compound  space group  system  theory  N(E) within ~0.2 eV of EF [states/eV per atom]  strain energy per atom [meV per atom]  σ_shear [GPa]
CdSn2As2  R-3m  under +1.5% shear between [11-20] and [1-100]  r²SCAN  0.267  0.473  0.429